DFT results

Q: What does r²SCAN+rVV10 give for BeSe(110) (F-43m) covered by LiZnP(110) (F-43m)?
A: The interface separation energy is 0.338 J/m^2, the shortest interfacial contact distance is 2.14 angstrom and the interface dipole Δ is -0.972 eV.

Q: What does r²SCAN+rVV10 give for P-31m PbSb2O6(10-11) on P-31m SrSb2O6(10-11)?
A: The interface separation energy is 2.13 J/m^2, the shortest interfacial contact distance is 2.00 angstrom and the interface dipole Δ is 0.231 eV.

Q: What does r²SCAN+rVV10 give for RbLaO2(0001) (R-3m) covered by KBr(110) (Fm-3m), coincidence cell 2?
A: The interface separation energy is 0.226 J/m^2, the shortest interfacial contact distance is 3.30 angstrom and the interface dipole Δ is 0.236 eV.

Task: estimate the r²SCAN+rVV10 result for Fm-3m RbI(100) on R-3m Cs2O(0001).
Answer: interface separation energy 0.167 J/m^2, shortest interfacial contact distance 4.09 angstrom and interface dipole Δ 0.153 eV